Computed values

Calculations on the (100) surface of HoFe2B2 (I4/mmm) (3.6 Å film) with GGA-PBEsol yield a DOS near EF (about ±0.2 eV) of 1.682 states/eV per atom, a near-EF spin polarization of -75.47 % and a highest spin moment of any atom of 3.459 μB.

With HSE, we obtain for the (11-20) surface of MnCu3Al6 (P3m1) (6.1 Å film) (remark: doubtful) a DOS near EF (about ±0.2 eV) of 0.259 states/eV per atom and a near-EF spin polarization of -34.87 %.

Calculations on the IrPd5 (11-20) surface (P-6m2) (6.8 Å thick film) with r²SCAN yield a DOS near EF (about ±0.2 eV) of 1.823 states/eV per atom.

Calculations on the (111) surface of Y6Al2O (Fm-3m) (5.5 Å film) with HISS yield a DOS near EF (about ±0.2 eV) of 0.977 states/eV per atom.

Calculations on the Y2AgSe (110) surface (Cmcm) (3.9 Å thick film) with GGA-PBEsol yield a DOS near EF (about ±0.2 eV) of 1.085 states/eV per atom.

With SG4, we obtain for the (001) surface of Pd8AuSn2 (Immm) (6.0 Å film) a DOS near EF (about ±0.2 eV) of 0.944 states/eV per atom.

Calculations on the CaTi2Ir3 (110) surface (P4/mmm) (8.6 Å thick film) with r2SCAN+SOC yield a DOS near EF (about ±0.2 eV) of 0.775 states/eV per atom.

Calculations on the Ti2NbIn (110) surface (P4/mmm) (9.4 Å thick film) with MS1 yield a DOS near EF (about ±0.2 eV) of 1.255 states/eV per atom.

With GGA-PBEsol, we obtain for a (100) surface slab of Co2Ge (around 7 angstroms thick, outermost cobalt swapped out for platinum) a DOS near EF (about ±0.2 eV) of 1.153 states/eV per atom, a near-EF spin polarization of -58.27 % and a highest spin moment of any atom of 1.402 μB.

Calculations on PtNi8 (I4/mmm) with EV93 yield a DOS near EF (about ±0.2 eV) of 1.555 states/eV per atom, a near-EF spin polarization of -78.33 % and a highest spin moment of any atom of 0.702 μB.

Calculations on the Ba4SnP (101) surface (P4/mmm) (4.6 Å thick film) with HSE yield a DOS near EF (about ±0.2 eV) of 0.875 states/eV per atom.

Calculations on the (100) surface of Ti6CoCu (I4/mmm) (8.4 Å film) with DFT-LDA yield a DOS near EF (about ±0.2 eV) of 1.317 states/eV per atom.

With GGA-PBEsol, we obtain for the TiNb4Ge3 (101) surface (I4/mcm) (4.5 Å thick film) a DOS near EF (about ±0.2 eV) of 0.908 states/eV per atom.

With r2SCAN+D3(BJ)-ATM, we obtain for the (11-20) surface of Ca5Mg (P-6m2) (5.7 Å film) a DOS near EF (about ±0.2 eV) of 1.346 states/eV per atom.

Calculations on Mg4ScRh5 (P4/mmm) with DFT-LDA (remark: doubtful) yield a DOS near EF (about ±0.2 eV) of 0.590 states/eV per atom.

With HSE, we obtain for a (110) film of CaLaZnIn (about 8 Å thick) a DOS near EF (about ±0.2 eV) of 0.427 states/eV per atom.

Calculations on the Ti4Co5Ag (110) surface (P4/mmm) (4.2 Å thick film) with BEEF-vdW yield a DOS near EF (about ±0.2 eV) of 1.030 states/eV per atom.

With DFT-LDA, we obtain for a 2D form of TiSbSe4 (C2/m) (2-layer) a DOS near EF (about ±0.2 eV) of 0.413 states/eV per atom.

With PBEsol+SOC, we obtain for a (001) film of HfNb6Mo2 (about 9 Å thick (on the ordered crystal's own axes), with V for the outermost Nb) a DOS near EF (about ±0.2 eV) of 1.210 states/eV per atom.

Calculations on a (110) surface slab of Nb8Mo (around 14 angstroms thick, outermost niobium swapped out for tantalum) with GAM yield a DOS near EF (about ±0.2 eV) of 1.353 states/eV per atom.

Calculations on the NbWMo4 (100) surface (Cmm2) (9.5 Å thick film) with MVS yield a DOS near EF (about ±0.2 eV) of 0.788 states/eV per atom.

Calculations on Mg3Y2Au4 (P-3m1) with r2SCAN+D3(BJ) yield a DOS near EF (about ±0.2 eV) of 0.529 states/eV per atom.

With SCAN+rVV10, we obtain for the NbMo6 (10-11) surface (R-3m) (7.6 Å thick film) a DOS near EF (about ±0.2 eV) of 0.906 states/eV per atom.

Calculations on Ir2Cu3Al3 (P3m1) with HSE yield a DOS near EF (about ±0.2 eV) of 0.245 states/eV per atom.

Calculations on a (110) surface slab of Pt4Pd5Zn4 (thickness: approx. 14 Å, indexing: ordered cell) with HISS yield a DOS near EF (about ±0.2 eV) of 0.360 states/eV per atom.

With HSE12s, we obtain for CoPtCuAl5 (P4mm) a DOS near EF (about ±0.2 eV) of 0.260 states/eV per atom, a near-EF spin polarization of 0.95 % and a highest spin moment of any atom of 1.567 μB.

With HSE, we obtain for the (010) surface of Sr2PdAg (P21/m) (9.2 Å film) a DOS near EF (about ±0.2 eV) of 0.526 states/eV per atom.

Calculations on the Ti2BN (001) surface (Cmcm) (4.5 Å thick film) with HSE yield a DOS near EF (about ±0.2 eV) of 0.308 states/eV per atom.

Calculations on the YNi2SiP (100) surface (I4mm) (3.9 Å thick film) with vdW-DF-cx yield a DOS near EF (about ±0.2 eV) of 0.507 states/eV per atom.

With rVV10, we obtain for a 2D form of AuF2 (Cmce) (4-layer) (remark: doubtful: the k-mesh, or the interpolation on it, may be too coarse) a DOS near EF (about ±0.2 eV) of 0.478 states/eV per atom.

With GGA-PBEsol, we obtain for the YMnGe (101) surface (P4/nmm) (10.3 Å thick film) a DOS near EF (about ±0.2 eV) of 0.816 states/eV per atom, a near-EF spin polarization of -19.41 % and a highest spin moment of any atom of 2.236 μB.

With HSE, we obtain for SrRuGa (P4/nmm) a DOS near EF (about ±0.2 eV) of 0.371 states/eV per atom.